aqueous [AsO4]³⁻ (tetrahedral, singlet) was studied in B3LYP-D4/C-PCM with no outer waters, where its As–oxo bond length equals 1.715 angstrom.